## Sr2AuCu(100) surface (P21/m), 11.5 Å film
SOGGA results
work function: 2.92 eV

## Co3Pt2Al (P4/mmm)
HSE06 hybrid DFT results
density of states within about 0.2 eV of the Fermi level: 0.311 states/eV per atom
spin polarisation near the Fermi level: -18.15 %
largest spin moment on one atom: 2.380 μB

## Nb4Mo3Ru2(10-10) surface (P-3m1), 7.7 Å film
r2SCAN meta-GGA results
work function: 3.92 eV

## Mg8Ag2In (Imm2), (010) surface, 14.2 Å film
r2SCAN+D3(BJ) results
remark: doubtful
density of states within about 0.2 eV of the Fermi level: 0.418 states/eV per atom

## ScNi8P2(001) surface (C2/m), 6.7 Å film
r2SCAN+rVV10 results
work function: 4.69 eV

## TiTa2AlC2 (P63/mmc)
r2SCAN meta-GGA results
lattice constant a: 3.083 Å
lattice constant c: 18.82 Å

## Hf2Ta2Te3SSe4 (Cm)
r2SCAN+D3(BJ) results
mean distance from S to its 3 nearest neighbours: 2.479 Å
mean distance from Te to its 3 nearest neighbours: 2.824 Å

## HfTiAsP (P-3m1)
r2SCAN meta-GGA results
volume: 17.5 Å³/atom

## Hg2Zn2STe3(010) surface (Cm), 6.5 Å film
DFT (PBEsol) results
surface energy: 0.21 J/m2

## TlBr(10-10) surface (P63/mmc), 11.6 Å film
HSE06 hybrid DFT results
ionization potential: 5.45 eV

## PuNiC2(010) surface (Amm2), 4.5 Å film
DFT (PBEsol) results
magnetic moment: 1.40 μB/atom

## alpha-Zr2N2S(11-20) surface, 3.6 Å film
HSE03 results
calculated smallest direct gap: 1.668 eV